Computed values

Q: What does r2SCAN+rVV10 with HSE06 band edges give for Imma Zn2SnO4(101) [spinel (111)] on P63/mmc K3Sb(10-10)?
A: The valence offset (film less substrate) is -2.95 eV and the conduction offset (film less substrate) is -1.00 eV.

Q: What does r2SCAN+rVV10 give for Fm-3m LaBi(100) on P21/c MoO2(010)?
A: The work of separation is 1.19 J/m², the shortest distance across is 2.24 Å and the contact potential is -2.29 eV.

Task: estimate the r2SCAN result for the Co₃Nb–amorphous ZrO₂ interface (remark: a learned potential made the glass).
Answer: work function of the parted electrode 4.132 eV and unrelaxed work of separation 2.736 J/m²

Q: What does r2SCAN give for Sn-doped TiGe₂(010)/Ge(001) interface (Sn on Ge site) (1.24 × 10¹⁴ atoms per square centimeter) (remark: the Fermi level reaches a band edge; an idealized interface; this method failed its lab check)?
A: The electron barrier is 0.34 eV and the hole barrier is 0.01 eV.

Q: What does HSE06 give for Zr in place of Ni at the interface of NiSi(101) on Si(111) (1.95×10¹⁴ per cm²) (remark: another sort of site lies lower; a lone dopant may differ; an idealized interface; the same calculation in r2SCAN failed its lab check)?
A: The energy relative to the main interface site (in place of Ni, in the second atomic layer of NiSi) is 0.00 eV and the energy relative to the main interface site (in place of Ni, in the interior of NiSi) is 2.39 eV.

Q: What does r2SCAN+rVV10 give for the Im3̄m W(110)/P6₃/mmc Zn(0001) interface?
A: The work of separation is 3.19 J/m², the shortest distance across is 2.60 Å and the contact potential is 0.63 eV.

Task: estimate the r2SCAN+rVV10 result for the P6₃/mmc Tc(101̄1)/I4̄2m Cu₂CdSnS₄(103) interface (remark: this method failed a lab check: work of separation).
Answer: work of separation 3.29 J/m²

Task: estimate the r2SCAN with HSE06 band edges result for the H-terminated diamond(111)–Ti₅Sn₃ interface (remark: this method failed its lab check).
Answer: electron barrier 4.77 eV and hole barrier 0.53 eV

Q: What does r2SCAN+rVV10 with HSE06 band edges give for R3c BiAlO3(11-20) on Fd-3m MgSc2S4(110)?
A: The valence offset (film less substrate) is -0.76 eV.

Q: What does r2SCAN+rVV10 give for Pm-3m TmMg(110) on P2/c LuTaO4(010)?
A: The shortest distance across is 2.10 Å and the interface dipole is 0.09 eV.

Q: What does r2SCAN give for the InP(100)–Yb₃Si₅ interface?
A: The interface energy is 0.43 J/m².

Task: estimate the r2SCAN+rVV10 with HSE06 band edges result for F4̄3m AlAs(110) deposited on I4̄2d CdGeAs₂(100).
Answer: valence offset (film less substrate) -0.45 eV and conduction offset (film less substrate) 1.07 eV

Q: What does r2SCAN+rVV10 give for the P2₁3 CoSi(110)/Pnma LaYO₃(001) interface (remark: this method failed a lab check: work of separation)?
A: The work of separation is 1.90 J/m².

Task: estimate the r2SCAN+rVV10 result for Fm-3m Mg2Si(111) on I41/amd TiO2(112).
Answer: work of separation 0.97 J/m², shortest distance across 1.96 Å and interface dipole -1.84 eV

Q: What does r2SCAN give for the c-BN(001)–Bi interface?
A: The interface energy is 5.19 J/m².

Task: estimate the r2SCAN with HSE06 band edges result for the InAlAs₂(001)–Pd₂B interface (remark: this method failed its lab check).
Answer: electron barrier 0.65 eV and hole barrier 0.71 eV

Task: estimate the r2SCAN+rVV10 with HSE06 band edges result for I4₁/a SrWO₄(001) deposited on F4̄3m AlP(100).
Answer: valence offset (film less substrate) -3.69 eV and conduction offset (film less substrate) -0.01 eV

Task: estimate the r2SCAN with HSE06 band edges result for Pt2Si on Si(110), with segregated Hf (remark: this method failed its lab check).
Answer: electron barrier 0.71 eV and hole barrier 0.41 eV

Task: estimate the r2SCAN+rVV10 with HSE06 band edges result for monolayer ZrSe3 on Cu3Au(111) (remark: the sheet didn't stay whole; this method failed a lab check: a barrier's change between two contacts, against spectra).
Answer: electron barrier 0.218 eV and hole barrier 1.005 eV

Q: What does HSE06 give for P4̄m2 InGaP₂(112) [zincblende (110)] deposited on F4̄3m SiGe(110), lattice match 2 (remark: not checked against measurements)?
A: The valence offset (film less substrate) is -0.65 eV and the conduction offset (film less substrate) is 0.13 eV.

Task: estimate the r2SCAN+rVV10 result for the P2₁3 RuSi(100)/P6₃mc GaN(101̄0) interface.
Answer: work of separation 1.97 J/m², shortest distance across 1.85 Å and interface dipole -0.07 eV

Q: What does r2SCAN+rVV10 give for C2/m BaBiO3(10-1) on F-43m CdSe(110)?
A: The work of separation is 0.80 J/m², the shortest distance across is 1.80 Å and the interface dipole is -0.34 eV.

Task: estimate the r2SCAN+rVV10 result for F4̄3m AlAs(110) deposited on P4̄m2 AlInAs₂(112) [zincblende (110)] (remark: not checked against measurements).
Answer: valence offset (film less substrate) -0.47 eV and conduction offset (film less substrate) 0.07 eV

Task: estimate the r2SCAN with hybrid band edges result for the amorphous Nb₀.₉Ta₀.₁O₂.₅/GaN heterojunction (remark: a learned potential made the glass; this method failed a lab check: barrier for electrons).
Answer: electron barrier 0.926 eV